* Cu2AuSn in P4/mmm: LAK (remark: doubtful: it includes the strain energy of another functional's geometry) formation energy from the elements 0.12 eV per atom
* VSiSe in P4/nmm: HSE (remark: doubtful: it includes the strain energy of another functional's geometry) formation energy from the elements -0.53 eV per atom